First-principles data

| Compound | Symmetry | System | Functional | Remark | ²⁷Al Fermi contact coupling A_iso [MHz] | Axial part b of the aluminum-27 hyperfine interaction (A∥ = A_iso + 2b) [MHz] |
|---|---|---|---|---|---|---|
| w-AlN | - | Mg substitutional on Al complexed with a Zr substitutional on Al (Mg_Al–Zr_Al), charge -1, spin 1/2, about Cs symmetry, nucleus: Al with 4 N at 1.86 to 1.91 Å, 3.3 Å from the atom with the most spin, mean of 2 alike | PBEsol on HSE06 geometries | the isotropic part lacks core polarization | 10.8 | 1.32 |
| alpha-Al₂O₃ | R-3c | Ca substitutional on Al complexed with a Cu interstitial (Ca_Al–Cuᵢ), charge -1, spin 1/2, about C3 symmetry, nucleus: Al with 3 O at 1.78 Å and 1 Cu at 2.14 Å, with the most spin | hybrid DFT (HSE06) | this charge is never the stable one; the isotropic part lacks core polarization | 1191 | 36.3 |